DFT results

Crystal & Space group & Functional & Result \\
\hline
ZnSn$_5$O$_6$ & No. 8 & PBE & density 5.520 g/cm³; mean distance to the nearest neighbour 2.152 Å; lattice constant a 11.48 Å; lattice constant b 5.484 Å; lattice constant c 7.437 Å; β of the conventional cell 104.0 ° \\
TaNbC & No. 156 & PBE & formation energy -0.60 eV per atom \\